With RPBE on r2SCAN geometries, we obtain for one impact of a neutral 25 eV Ar atom on α-quartz SiO2(0001) with 9.7 geminal silanols per nm², after adding 2.8 HCl per nm² (incident along the normal, on a line that passes 1.88 Å from Cl 2.1 Å above the top and 0.48 Å from H 0.6 Å above the top, slab at 0 K) (remark: not checked against measurements; one trajectory, not a mean; too near zero to tell its sign) a net impact-induced energy change after slab relaxation, counting departed species at rest and taking the unimpacted slab plus free projectile as zero of -0.01 eV.
Calculations on one impact of a neutral 35 eV Ar atom on monolayer of WSe2 (incident along the normal, aimed at a point 0.1 Å from the highest atom, which is Se, on a line that passes 0.10 Å from Se at the top and 1.81 Å from W 1.7 Å below the top, slab at 0 K) with r2SCAN (remark: not checked against measurements; one trajectory, not a mean) yield a net impact-induced energy change after slab relaxation, counting departed species at rest and taking the unimpacted slab plus free projectile as zero of 5.33 eV.
Calculations on one impact of a neutral 75 eV Ar atom on Br-passivated 2×1 Si(100) surface with each dimer atom capped by a single Br (incident along the normal, aimed at a point 0.1 Å from the highest Si atom, on a line that passes 0.77 Å from Br 2.1 Å above the top and 0.10 Å from Si at the top, slab at 0 K) with r2SCAN+rVV10 on r2SCAN geometries (remark: not checked against measurements; not converged with the k-mesh; a longer run might end differently; one trajectory, not a mean) yield a net impact-induced energy change after slab relaxation, counting departed species at rest and taking the unimpacted slab plus free projectile as zero of 14.68 eV.
Calculations on one impact of a neutral 50 eV Ar atom on bare Cu(100) (incident along the normal, on a line that passes 0.95 Å from Cu at the top and 1.75 Å from Cu at the top, slab at 0 K) with r2SCAN (remark: not checked against measurements; an atom ended towards the impact's periodic image; one trajectory, not a mean) yield a net impact-induced energy change after slab relaxation, counting departed species at rest and taking the unimpacted slab plus free projectile as zero of 1.73 eV.
Calculations on one impact of a neutral 25 eV Ar atom on β-phase Si3N4(0001) bearing NH2 and NH at 6.0 and 6.0 per nm², after addition of HCl at 5.3 per nm² (incident along the normal, aimed at a point 0.1 Å from the highest Si atom, on a line that passes 1.22 Å from H 4.1 Å above the top and 0.33 Å from H 3.1 Å above the top, slab at 0 K) with RPBE on r2SCAN geometries (remark: not checked against measurements; a longer run might end differently; an atom too slow to escape was removed all the same; one trajectory, not a mean) yield a net impact-induced energy change after slab relaxation, counting departed species at rest and taking the unimpacted slab plus free projectile as zero of 4.93 eV.